Calculations on a two-dimensional crystal of V3CrO4Br4 with PBE+rVV10L+U (remark: doubtful: the run may have ended in a false, metastable or unconverged electronic or spin state) yield a work function of 5.55 eV. With DFT (PBEsol), we obtain for a neutral Te vacancy (site 2 of 6) in a sheet of ScBiSb2Te6 (20-atom cell, from the pure elements) a defect formation energy of 1.45 eV. Calculations on zinc-blende ZnS(110) surface (5.7 Å film) with Stillinger-Weber (force field) yield a surface energy of 1.19 J/m2. Calculations on the (001) surface of KF (Fm-3m) (21.2 Å film) with DFT (PBEsol) yield an ionization energy of 6.06 eV. In experiments on KF (Fm-3m), the ionisation energy is 10.44 eV (photoelectric threshold). With DFT (PBEsol), we obtain for Ga substituting for Ge in GeSi3 (R3m) (1 in 7) (remark: doubtful: it includes the strain energy of another functional's geometry) a substitution energy of 0.62 eV. Calculations on a two-dimensional crystal of WSTe (R3m) (1 layer) with hybrid DFT (HSE06) yield a calculated smallest direct gap of 2.248 eV. With DFT (PBE), we obtain for TaPbSe2 (P-6m2) (remark: doubtful) a density of states within about 0.4 eV of the Fermi level of 0.392 states/eV per atom. Calculations on CoSbS(001) surface (P213) (8.8 Å film) with hybrid DFT (HSE06) (remark: doubtful: the step to a band edge, which was taken from another method's bands, may not hold here) yield an ionization energy of 5.42 eV.